crystal; space group; case; method; remark; result
orthorhombic IrNi2Au; Pmmm; P = 4.5 GPa; PW91; -; "electronic density of states near the Fermi level (within about 0.2 eV) 1.472 states/eV per atom; Fermi-surface average of vF 2.052 10⁵ m/s; spin polarization around the Fermi energy 1.21 %; highest spin moment of any atom 0.247 μB"
RuCoNi; I4mm; -; PBEsol; doubtful; highest spin moment of any atom 0.780 μB
Zn2SiO4-II; -; (001) biaxial strain, ε = +1.5%; rigid-ion Morse (force field); -; "strain energy 1.676 meV/atom; average in-plane stress (tensile positive) 1.645 GPa"
SnSi2O6; C222; -; mBJ; doubtful; direction-averaged hole mass mh (harmonic mean) 2.748 m_e